DFT results

formula  case  method  remark  formation energy of the Cu self-interstitial [eV]
Cu self-diffusion along the coincidence interface of Cu(111) with Ti(0001)  matched at 4:3 surface cells, rotated by 30°, Ti strained by -0.6% and -0.6%  PBEsol  the same calculation in r2SCAN missed its lab check; an idealized interface; may depend on the cell's width  1.66